First-principles data

Formula & Space group & Theory & Remark & ΔE_f [eV atom⁻¹] & observed \\
\hline
Pt3Se4Te2 & C2/m & DFT (PBEsol) & doubtful: it relaxed to a cell whose proportions differ from the given one's by over 8% & -0.36 & - \\
ScAlN2 & P3m1 & DFT (PBE) & - & -1.44 & - \\
Sc2Se2Te & R3m & DFT-LDA & doubtful: it includes the strain energy of another functional's geometry & -1.58 & - \\
Cd2MgSe3 & I-4m2 & PET-OMat-S+D3(BJ) (machine-learned potential) & - & -0.77 & - \\
Al3V3N8 & R3 & DFT-LDA & doubtful: it includes the strain energy of another functional's geometry & -1.16 & - \\
Sc5AlN6 & P31m & PET-OMAD-S (machine-learned potential) & - & -1.83 & - \\
Sc6Ga2BAl3N12 & P31m & DFT (PBEsol) & - & -1.32 & - \\
SnPbSi4C3Ge3 & Cm & DFT (PBEsol) & - & 0.45 & - \\
Pb6SeSTe4 & Cmmm & MACE-MPA-0 (machine-learned potential) & - & -0.44 & - \\
TiTaSi4 & P21/m & PET-MAD-S 1.6 (machine-learned potential) & - & -0.45 & - \\
CdZn4S4Te & R3m & PBE+D3(BJ) & doubtful: it includes the strain energy of another functional's geometry & -0.61 & - \\
Ga2Al4P2Sb3As & P1 & DFT (r2SCAN) & - & -0.41 & - \\
CoAgCu2 & P4/mmm & DFT (PBE) & - & 0.18 & - \\
NaGaBr4 & Cmcm & MACE-MPA-0+D3(BJ) (machine-learned potential) & - & -1.35 & - \\
ZrTiMoN3 & Pm & MACE-MPA-0 (machine-learned potential) & - & -1.24 & - \\
TiSi3O8 & Immm & vdW-DF2 & doubtful: it includes the strain energy of another functional's geometry & -2.71 & - \\
RbK2B2Ta3O12 & Amm2 & DFT-LDA & doubtful: it includes the strain energy of another functional's geometry & -2.99 & - \\
Ba2ZrPbO6 & I4/m & SevenNet-l3i5+D3(BJ) (machine-learned potential) & - & -2.57 & - \\
NbWS2Se2 & P-6m2 & PBE+D3(BJ) & - & -0.85 & - \\
NbWTe4 & Cm & PBE+D3(BJ) & - & -0.26 & - \\
GeSn5N8 & Pm & DFT (PBE) & - & 0.33 & - \\
naquite (FeSi) & - & DFT-LDA & doubtful: it includes the strain energy of another functional's geometry & -0.68 & formation enthalpy = -0.416 eV/atom (298 K) \\
TlGaTe2 & I4/mcm & WC & - & -0.33 & - \\
Ti3Co3GeSi2 & P-62m & DFT (r2SCAN) & - & -0.67 & - \\